First-principles data

At the r2SCAN+rVV10 level, 2H-MoS2 (P63/mmc) with Br on 1% of the S sites (3.7×10²⁰ cm⁻³) (bulk layered crystal, periodic array of neutral dopants, at the undoped r2SCAN+rVV10 lattice, site symmetry m) (remark: not checked against measurements; another form is close in energy, and other methods may prefer it) shows a mean nearest-neighbor distance of Br of 2.665 Å, a shortest nearest-neighbor distance of Br of 2.607 Å, a longest nearest-neighbor distance of Br of 2.781 Å, a displacement of Br from the lattice site of 0.33 Å, a magnetic moment per dopant of 1 μB and a mean nearest-neighbor distance of the replaced atom in the undoped host of 2.405 Å.